First-principles data

## individual Sc atom on a free-standing 1H-MoTe$_{2}$ monolayer in which O occupies one Te site of the upper Te plane
rev-vdW-DF2 on r2SCAN+rVV10 geometries results
remark: the same calculation in r2SCAN+rVV10 missed its lab check; at its deepest site the atom has taken the place of one Mo, which it pushed off
E$_{b}$ at the lowest-energy site, relative to the free atom (positive = bound): 4.49 eV
energy at the most stable site relative to an adatom on the pristine sheet: -2.78 eV

## Mo (space group Im-3m), Cl-F pair (Cl on Mo's site and F off-centre on a vacant Mo site), 108-site supercell, 2.53 Å apart, on lattice sites 3.15 Å apart, sharing no host neighbours, F beside 4 Mo
RPBE on rescaled r2SCAN geometries results
remark: the same calculation in r2SCAN missed its lab check on indium's pairs in Cu and Ag; may include binding to the vacancy beside F; the interaction reaches far, so further shells and periodic images may matter
E$_{bind}$ (> 0 attractive, < 0 repulsive): 1.020 eV

## one scandium atom on free-standing monolayer 1H-WSe$_{2}$ with a vacancy of one tungsten and three of its selenium neighbours (cut from the upper face)
RPBE on r2SCAN+rVV10 geometries results
remark: the same calculation in r2SCAN+rVV10 missed its lab check
E$_{b}$ at the lowest-energy site, relative to the free atom (positive = bound): 5.63 eV
transition-state energy for penetration relative to the free atom: -5.19 eV
energy at the most stable site relative to an adatom on the pristine sheet: -4.72 eV
energy of the penetration transition state referenced to the adatom on the pristine sheet: -4.28 eV

## cubic copper (Cu) (space group Fm-3m, #225), substitutional-interstitial Ni-N pair (Ni on the Cu site), 108-site cell, d$_{pair}$ = 4.04 Å, 1 host neighbor in common, CN(N–Cu) = 6
RPBE on rescaled r2SCAN geometries results
remark: not checked against measurements
E$_{bind}$ (> 0 attractive, < 0 repulsive): -0.007 eV

## one K atom on free-standing monolayer 1H-MoTe2 with one Mo vacancy
RPBE on r2SCAN+rVV10 geometries results
remark: the same calculation in r2SCAN+rVV10 missed its lab check
E$_{b}$ at the lowest-energy site, relative to the free atom (positive = bound): 1.84 eV
transition-state energy for penetration relative to the free atom: 0.98 eV
energy at the most stable site relative to an adatom on the pristine sheet: -1.02 eV
energy of the penetration transition state referenced to the adatom on the pristine sheet: 1.80 eV

## individual Cd atom on a free-standing 1H-MoSe$_{2}$ monolayer in which O occupies one Se site of the upper Se plane
HSE06+rVV10 on r2SCAN+rVV10 geometries results
remark: the same calculation in r2SCAN+rVV10 missed its lab check
E$_{b}$ at the lowest-energy site, relative to the free atom (positive = bound): 0.49 eV
transition-state energy for penetration relative to the free atom: 3.96 eV
energy at the most stable site relative to an adatom on the pristine sheet: -0.22 eV
energy of the penetration transition state referenced to the adatom on the pristine sheet: 4.22 eV

## one Re adatom on free-standing monolayer 1H-MoS$_{2}$ with a pore made by emptying the three S columns around one ring
RPBE on r2SCAN+rVV10 geometries results
remark: the same calculation in r2SCAN+rVV10 missed its lab check; a lower state that displaces an atom of the sheet isn't counted
E$_{b}$ at the lowest-energy site, relative to the free atom (positive = bound): 5.77 eV
energy at the most stable site relative to an adatom on the pristine sheet: -4.79 eV

## one Re atom on free-standing monolayer 1T-HfSe2 with one Se vacancy in the upper face
r2SCAN+rVV10 results
remark: this method missed its lab check
E$_{b}$ at the lowest-energy site, relative to the free atom (positive = bound): 4.78 eV
transition-state energy for penetration relative to the free atom: -3.28 eV
energy relative to bulk Re at its deepest site: 3.18 eV
energy at the through-sheet saddle point with respect to bulk rhenium: 4.68 eV
energy at the most stable site relative to an adatom on the pristine sheet: -1.13 eV
energy of the penetration transition state referenced to the adatom on the pristine sheet: 0.38 eV

## one Cl atom on free-standing graphene with a divacancy whose 4 rim atoms each carry one H
r2SCAN+rVV10 results
remark: barely checked against measurements
binding energy E$_{b}$ at the lowest-energy site (with respect to the isolated atom, positive for binding): 1.35 eV
deepest-site energy referenced to half the gas-phase Cl$_{2}$ energy, negative if favorable: -0.06 eV
energy relative to an adatom on the pristine sheet, at its deepest site: -0.47 eV

## hexagonal ruthenium (Ru) (space group P6$_{3}$/mmc, #194), B-N interstitial pair, 96-site cell, pair separation 2.70 Å, 2 common host neighbours, B with 6 and N with 6 Ru neighbours
RPBE on rescaled r2SCAN geometries results
remark: not checked against measurements; may not be converged with the cell's size
E$_{bind}$ (> 0 attractive, < 0 repulsive): -0.252 eV

## one scandium atom on free-standing monolayer 1H-WS$_{2}$ with a vacancy of one tungsten and three of its sulfur neighbours (cut from the upper face)
rev-vdW-DF2 on r2SCAN+rVV10 geometries results
remark: the same calculation in r2SCAN+rVV10 missed its lab check
E$_{b}$ at the lowest-energy site, relative to the free atom (positive = bound): 6.35 eV
transition-state energy for penetration relative to the free atom: -5.94 eV
energy at the most stable site relative to an adatom on the pristine sheet: -4.54 eV
energy of the penetration transition state referenced to the adatom on the pristine sheet: -4.13 eV

## one Cd atom on defect-free freestanding single-layer 1T-SnS$_{2}$
HSE06+rVV10 on r2SCAN+rVV10 geometries results
remark: the same calculation in r2SCAN+rVV10 missed its lab check; may not be converged; a lower state that displaces an atom of the sheet isn't counted
E$_{b}$ at the lowest-energy site, relative to the free atom (positive = bound): 0.25 eV

## one Sr atom on free-standing 1H-MoS$_{2}$ single layer with one column of S (upper and lower) substituted by O
rev-vdW-DF2 on r2SCAN+rVV10 geometries results
remark: the same calculation in r2SCAN+rVV10 missed its lab check; may not be converged
E$_{b}$ at the lowest-energy site, relative to the free atom (positive = bound): 1.98 eV
transition-state energy for penetration relative to the free atom: 4.98 eV
energy at the most stable site relative to an adatom on the pristine sheet: -0.68 eV
energy of the penetration transition state referenced to the adatom on the pristine sheet: 6.28 eV

## lone F atom on free-standing graphene with a 90°-rotated C-C bond (Stone-Wales defect)
rev-vdW-DF2 on r2SCAN+rVV10 geometries results
remark: barely checked against measurements
binding energy E$_{b}$ at the lowest-energy site (with respect to the isolated atom, positive for binding): 2.82 eV
deepest-site energy referenced to half the gas-phase F$_{2}$ energy, negative if favorable: -1.65 eV
energy relative to an adatom on the pristine sheet, at its deepest site: -0.93 eV

## one Ru atom on free-standing pristine monolayer 1T-PtSe2
HSE06+rVV10 on r2SCAN+rVV10 geometries results
remark: the same calculation in r2SCAN+rVV10 missed its lab check; may not be converged; at its deepest site the atom has taken the place of one Pt, which it pushed off
E$_{b}$ at the lowest-energy site, relative to the free atom (positive = bound): 3.03 eV

## RuAl (space group Pm-3m), Cu-O pair (Cu on Ru's site and interstitial O), CsCl type structure, 108-site supercell, 2.31 Å apart, sharing no host neighbours, O beside 2 Al and 1 Ru
r2SCAN meta-GGA results
remark: not checked against measurements; the interaction reaches far, so further shells and periodic images may matter
E$_{bind}$ (> 0 attractive, < 0 repulsive): 0.070 eV

## one Sr atom on a free-standing octahedral (1T) PtSe$_{2}$ monolayer missing one Se atom from its upper face
r2SCAN+rVV10 results
remark: this method missed its lab check
E$_{b}$ at the lowest-energy site, relative to the free atom (positive = bound): 4.56 eV
transition-state energy for penetration relative to the free atom: -1.82 eV
energy relative to bulk Sr at its deepest site: -2.58 eV
energy at the through-sheet saddle point with respect to bulk strontium: 0.16 eV
energy at the most stable site relative to an adatom on the pristine sheet: -1.78 eV
energy of the penetration transition state referenced to the adatom on the pristine sheet: 0.96 eV

## cubic rhodium (Rh) (space group Fm-3m, #225), pair of Mn atoms, each substituting for Rh,, 108-site supercell, 3.78 Å apart on lattice sites 3.81 Å apart, 4 shared host neighbours, parallel moments
r2SCAN meta-GGA results
remark: this method missed its lab check on indium's pairs in Cu and Ag; this functional magnetizes the host in some of these cells, perhaps spuriously
E$_{bind}$ (> 0 attractive, < 0 repulsive): -0.030 eV

## cubic aluminum (Al) (space group Fm-3m, #225), substitutional-interstitial Ta-O pair (Ta on the Al site), supercell size: 108 sites
RPBE on rescaled r2SCAN geometries results
remark: not checked against measurements; the interaction reaches far, so further shells and periodic images may matter
E$_{b}$ of the most stable configuration found (E$_{b}$ > 0 for attraction): 0.082 eV

## lone O atom on free-standing graphene with a 90°-rotated C-C bond (Stone-Wales defect)
HSE06-D3(BJ) on r2SCAN+rVV10 geometries results
remark: barely checked against measurements
binding energy E$_{b}$ at the lowest-energy site (with respect to the isolated atom, positive for binding): 3.22 eV
deepest-site energy referenced to half the gas-phase O$_{2}$ energy, negative if favorable: -0.54 eV
energy relative to an adatom on the pristine sheet, at its deepest site: -1.62 eV

## cubic iridium (Ir) (space group Fm-3m, #225), oxygen-sulfur complex with each atom occupying its own iridium vacancy in an off-centre position, supercell size: 108 sites
PBEsol on rescaled r2SCAN geometries results
remark: the same calculation in r2SCAN missed its lab check on indium's pairs in Cu and Ag; may include binding to the vacancies beside the guests; the two sharing one site, which wasn't tried, may be lower
E$_{b}$ of the most stable configuration found (E$_{b}$ > 0 for attraction): 0.935 eV

## individual Sr atom on a free-standing 1H-WS$_{2}$ monolayer in which O occupies one S site of the upper S plane
RPBE on r2SCAN+rVV10 geometries results
remark: the same calculation in r2SCAN+rVV10 missed its lab check
E$_{b}$ at the lowest-energy site, relative to the free atom (positive = bound): 0.84 eV
transition-state energy for penetration relative to the free atom: 7.62 eV
energy at the most stable site relative to an adatom on the pristine sheet: -0.60 eV
energy of the penetration transition state referenced to the adatom on the pristine sheet: 7.85 eV

## NiAl (space group Pm-3m), F-O pair (F off-centre on a vacant Ni site and O off-centre on a vacant Ni site), CsCl type structure, 108-site supercell
r2SCAN meta-GGA results
remark: not checked against measurements; may include binding to the vacancies beside the guests; the two sharing one site, which wasn't tried, may be lower; the interaction reaches far, so further shells and periodic images may matter
E$_{b}$ of the most stable configuration found (E$_{b}$ > 0 for attraction): 1.189 eV

## one In atom on free-standing 1H-MoS$_{2}$ single layer with one column of S (upper and lower) substituted by O
RPBE on r2SCAN+rVV10 geometries results
remark: the same calculation in r2SCAN+rVV10 missed its lab check
E$_{b}$ at the lowest-energy site, relative to the free atom (positive = bound): 0.96 eV
transition-state energy for penetration relative to the free atom: 6.12 eV
energy at the most stable site relative to an adatom on the pristine sheet: -0.29 eV
energy of the penetration transition state referenced to the adatom on the pristine sheet: 6.79 eV